Computed values

formula & symmetry & case & method & remark & result \\
\hline
bond scission of adsorbed CCHCHCHCC that gives CHCHCHC* and C2* on the Al-terminated (100) surface of RuAl & - & - & optB88-vdW//rev-vdW-DF2 & not checked against measurements & ΔE$_r$ (each adsorbed species calculated separately) 0.52 eV \\
wurtzite AlN with Zn on 16.7% of the cation sites and Si on 16.7% of the cation sites & - & (0001) film at -2% biaxial strain, one quasi-random Al32Zn8Si8N48 cell & r2SCAN+rVV10 & not checked against measurements & cell length a 3.036 Å; c lattice parameter 5.052 Å \\
amorphous In-Ga-Zn oxide (In:Ga:Zn = 2:2:1) & - & Ga atom (bonded to 4 O at 1.80 to 1.90 Å), defect-free, quenched sample 4 & LAK on r2SCAN geometries & such values missed their lab check; a learned potential made the glass & ⁷¹Ga NMR quadrupolar coupling parameter C_Q 13.0 MHz \\
alpha-Ge & - & substitutional S atom, net charge: +1, unpaired electrons: 1 & r²SCAN & sensitive to a small gap between the defect's levels & spring constant for stretching between sulfur and the closest germanium atom 1.9 eV/Å²; radial force constant k$_r$ between S and each of the 2nd to 4th closest neighbouring Ge atoms 0.6 eV/Å² \\
pair of neutral Li and Bi atoms in vacuum & - & pair energy minus the sum of the isolated-atom energies, lowest state found & scalar-relativistic Hartree-Fock & not checked against measurements; lacks spin-orbit coupling, which matters here & two-body interaction energy at 1.3 Å separation 15.54 eV; two-body interaction energy at 1.4 Å separation 11.43 eV; two-body interaction energy at 1.5 Å separation 8.512 eV; two-body interaction energy at 1.6 Å separation 6.127 eV; two-body interaction energy at 1.8 Å separation 3.101 eV; two-body interaction energy at 2 Å separation 1.413 eV \\
bare C54-TiSi2(001) & - & O atom (in ClMoO2; bonded to Mo, and to Si and Ti of the surface) of reacted MoO2Cl2 (split into ClMoO2 (on Si and Ti) and Cl (on Ti)), coverage 0.64 per nm² & RPBE ΔSCF on r2SCAN+rVV10 geometries & not checked against measurements; the thin slab distorts; the surface is metastable, as it has a lower form; other products may be lower & BE(O 1s) + Φ(adsorbate-free surface) − BE(O 1s, O bonded to Mo in MoO$_2$Cl$_2$ gas) -4.08 eV \\
TiN & Fm$\bar{3}$m, #225 & - & PBEsol on rescaled r2SCAN geometries & not checked against measurements & area-normalized bulk ballistic conductance G$_{bal}$/A along [011] at 300 K 1.27 ×10¹⁵ S/m² \\
Ru monomer at an A step (square microfacet) on Cu(111) & - & - & transition-state theory on PBEsol with r2SCAN+rVV10's prefactor & the same calculation in r2SCAN+rVV10 missed its lab check on barriers; the adatom is metastable, as it's lower once it enters or rearranges the surface & single-path hop rate of a step-attached adatom along the step foot at 25 °C 36000 s⁻¹; single-path hop rate of a step-attached adatom along the step foot at 100 °C 1.4e+06 s⁻¹; single-path hop rate of a step-attached adatom along the step foot at 250 °C 9.6e+07 s⁻¹; single-path hop rate of a step-attached adatom along the step foot at 400 °C 9.9e+08 s⁻¹ \\
CH$_3$NH$_2$(ads) on RhAl(110) with Al/Rh termination & - & - & rev-vdW-DF2 & - & nearest surface Al distance from adsorbate N 2.08 Å; d(C–H) in the adsorbate 1.10 Å; d(C–N) in the adsorbate 1.49 Å; d(N–H) in the adsorbate 1.03 Å \\
unsupported (101) nanosheet comprising 8 cationic layers of orthorhombic Pca21-HfO$_2$ & - & polar axis c, with 1 × (3 O replaced by 2 N) on each face per 36 Å² cell, faces named by its polarization as cut & r2SCAN+rVV10 & not checked against measurements; the film left that phase as it relaxed, and what it became depends on the search & Δd_7,8/d$_{bulk}$ (cation layers counted from the positive-polarization face) -18.7 % \\
gaseous GaMe2Et & - & name: ethyldimethylgallium & ωB97M-V//ωB97X-D3(BJ) & not checked against measurements & IP_ad 8.09 eV \\
Mo & Im$\bar{3}$m, #229 & O interstitial at the 1/2⟨111⟩ edge dislocation, 1/2⟨111⟩(110) slip system, dislocation line along ⟨112⟩, one defect every 7.7 Å along the dislocation & GGA-PBEsol & - & shortest bond length of O at the dislocation core 2.05 Å; Loewdin partial charge of the oxygen atom at the dislocation core -0.60 e; distance r from the core center, most stable site 1.8 Å; ΔV/V (Voronoi) of its most favorable site in the clean core 6.5 % \\
β-Ga2O3 & C2/m & Li on Ga's site, on the Ga site with 6 O neighbours at a mean 2.00 Å, net spin 1 μB at charge -1 and 0 μB at charge -2, in a metastable form at charge -1 & r²SCAN & this method missed its lab check & (1−/2−) defect level above the top of the valence band 0.78 eV; (1−/2−) defect level below the bottom of the conduction band 2.24 eV \\
wurtzite GaN co-doped with Mg (8.33% of cation sites) and Zr (8.33% of cation sites) & - & (0001) film, in-plane biaxial strain 0%, a single quasi-random Ga$_{40}$Mg$_4$Zr$_4$N$_{48}$ configuration & GGA-PBEsol & not checked against measurements & thickness coupling coefficient kt² 4.2 % \\
diamond cubic Si & Fd-3m & interstitial Al, in its lowest form at each charge & HSE & - & elastic dipole P at charge +1, Fermi level at the valence band maximum, with P$_{ij}$ = P δ$_{ij}$ (positive for expansion of the host) 7.7 eV \\
gas-phase reaction SbH2(OiPr) → SbH3 + Me2CO & - & - & transition-state theory on r2SCAN-D4//PBE0-D3(BJ) & not checked against measurements & common logarithm of the unimolecular rate coefficient in the high-pressure limit (s⁻¹), 200 °C -9.4; common logarithm of the unimolecular rate coefficient in the high-pressure limit (s⁻¹), 300 °C -5.4; common logarithm of the unimolecular rate coefficient in the high-pressure limit (s⁻¹), 400 °C -2.6 \\
gaseous Zn(NiPr2)⁺ & - & triplet, cation of: (diisopropylamido)zinc & ωB97X-D3(BJ) & a ground state's spin is unsure; the ion is at best metastable & zero-point energy 5.290 eV \\
La-substituted wurtzite Al$_{0.83}$Sc$_{0.17}$N (4.17% cation-site substitution) & - & σ = 0, single SQS configuration, Al$_{38}$Sc$_8$La$_2$N$_{48}$ & r²SCAN & not checked against measurements & cell length a 3.216 Å; c lattice parameter 5.078 Å \\
alpha-quartz SiO$_2$ & P3$_2$21, #154 & substitutional Pt impurity at the Si site, spin-polarized, total moment 1 μB at charge state +1 and 2 μB at charge state 0 & r²SCAN & the spin is unsure; a lower electronic state was found; such energies were too low in their lab check & vertical emission energy for radiative capture of an electron by the defect in charge state +1 4.54 eV; vertical absorption energy for exciting a valence band electron to the defect at charge +1 2.06 eV \\
reaction 4 Al(C2H5)3(g) + TiCl4(g) → Ti(s) + 4 Al(C2H5)2Cl(g) + 4 C2H4(g) + 2 H2(g) & - & - & optB88-vdW//rev-vdW-DF2 & this method missed its lab check, putting depositions too far uphill & electronic energy of reaction 3.53 eV; ΔG at 200 °C with each gas at 1 bar -0.28 eV; ΔG at 300 °C with each gas at 1 bar -0.97 eV; ΔG at 400 °C with each gas at 1 bar -1.64 eV \\
In$_2$O$_3$ in the amorphous phase & - & In atom (bonded to 5 O; 3.04 Å from the defect) at an O vacancy (charge 0; the missing O was bonded to 3 In; nearest metals In at 1.5 Å, In at 1.8 Å, In at 3.0 Å, In at 3.6 Å and In at 3.7 Å) & HSE06 on r2SCAN geometries & such values missed their lab check, which had only other elements; a learned potential made the glass & ¹¹⁵In nuclear quadrupole coupling constant (C_Q) -312 MHz \\
rutile SnO$_2$ & P4$_2$/mnm, #136 & interstitial Li & HSE & - & nearest-neighbour distance d$_{NN}$ of Li (neighbour: O), charge +1 1.84 Å \\
wurtzite AlN & P63mc & Tc on Al's site, in its lowest form at each charge & DD-r2SCAN & not checked against measurements & minimum eigenvalue of the elastic dipole tensor P(q = +1), electron chemical potential at the VBM (positive for a defect that expands the host) 3.7 eV; intermediate principal component of the defect elastic dipole in charge state +1, Fermi energy at the valence-band maximum, positive for a defect that expands the host 5.4 eV; largest principal value of the elastic dipole tensor in charge state +1 with the Fermi level at the VBM (positive for lattice expansion) 6.8 eV \\
bare TiSi$_2$(001) (C54 phase) vs OH-terminated amorphous SiO$_2$ (4.1 groups/nm²) & - & initial uptake of MoCl5 after the inhibitor butanal (100 Pa; a layer with a one-molecule gap in each cell wherever it stays), p$_{precursor}$ = 10 Pa & transition-state theory on optB88-vdW//r2SCAN+rVV10 (no better than guessing on published processes) & r2SCAN+rVV10 missed its lab check on sticking probabilities; first steps on ideal surfaces, not a film's selectivity; one patch of a glass that a learned potential made; the slab has a lower form; this approach missed its lab check on selectivity & log₁₀ of the uptake selectivity ratio, TiSi$_2$(001) over SiO$_2$, at 250 °C 0.0 \\
the reaction Ta(NH2)F5* → Ta(NH)F5* + H* on N-terminated ε-TaN(10-11) & - & - & harmonic transition-state theory on optB88-vdW//rev-vdW-DF2 & the same calculation in rev-vdW-DF2 missed its lab check on barriers; the barrier may be far too high, as the path may not begin at the reactant's lowest pose; further bonds break past the saddle & lg(k$_{rev}$/s⁻¹) at 300 °C, site-normalised, unit coverages -12.0 \\
Si at the Σ3 (112)[1-10] symmetric tilt grain boundary in fcc Ir & - & 1.38 solute atoms per nm² & RPBE & the same calculation in r2SCAN missed its lab check & ΔE$_{seg}$ of the lowest-energy segregation site vs. the most stable bulk Ir site (negative = favourable) -0.48 eV \\
4H-SiC & - & H-As pair (H$_{\mathrm{i}}$–As$_{\mathrm{Si}}$), ground-state structure at each charge state q & r²SCAN & not checked against measurements & defect relaxation volume for q = 0 4.6 Å^3; strain derivative of the formation energy in charge state 0 under tensile biaxial strain in the (001) plane -120 meV/%; minimum ∂E$_{form}$/∂ε over orientations, uniaxial tension along [100] with lateral relaxation, charge state 0 -54 meV/%; maximum ∂E$_{form}$/∂ε over orientations, uniaxial tension along [100] with lateral relaxation, charge state 0 -37 meV/% \\
the gas-phase dissociative ionization e⁻ + SiMe3(NEt2) → SiMe3 + NEt2⁺ (rearranged) + 2 e⁻ & - & - & PBE0-D3(BJ)//ωB97X-D3(BJ) & not checked against measurements & thermochemical threshold E$_{th}$(0 K) 8.97 eV \\
first transition state in the aqueous cleavage of the Zn-O bond of Zn(OH)(H2O)2-OGa(OH)2(H2O) (a cluster model of an oxide of In, Ga, Zn or Sn, such as IGZO or ITO) by H3PO4 & - & 3 further explicit waters, etchant at 1 mol/L, a path on which the metal first binds the new group; at this point: Zn-O forms & B3LYP-D4/C-PCM & - & length of the Zn–O bond to the leaving group 1.970 Å; unsigned wavenumber of the imaginary mode 77 1/cm; Zn···O distance for the bond being formed 2.864 Å; angle between the forming bond and the leaving-group bond 91 degrees \\
a Si dangling bond (backed by three Si) near the interface of Al2O3 on Si(001) & - & 0.5 Å into the Si from interface 2, the lower (001) face of Si against Al2O3, total charge 0, reaction: Si• + H2O → Si-OH + H & HSE & one path at one site in one model; the released atom ends up bonded, not free; an end point may not be fully relaxed; the path dips below its start; not checked against measurements & activation energy of the forward reaction 0.91 eV \\
Hf_W in the outermost atomic layer of W(110) & - & - & rev-vdW-DF2 & - & Hf height above the topmost atoms of the clean surface 0.28 Å; Δr(Hf) relative to the lattice site 0.28 Å; distance between Hf and the closest W atom 2.84 Å; Bader charge on Hf 1.02 e; largest shift in a host atom's position 0.08 Å \\
vacuum-separated Hf$_{0.5}$Zr$_{0.5}$O$_2$ (011) slab containing 12 cation planes and constructed from the nonpolar orthorhombic structure (space group Pbcn) & - & indices defined for lattice constants 4.9, 5.7, 5.2 Å, hafnium and zirconium occupying alternate planes, nothing adsorbed & one-shot HSE06 on r2SCAN+rVV10 orbitals and geometries & not checked against measurements; the k-mesh can miss a band edge & electron affinity E$_{ea}$ of the termination with the higher vacuum energy, using the bulk conduction band edge 2.39 eV; electron affinity measured from the bulk E$_C$ to the lower of the two surface vacuum levels 2.00 eV \\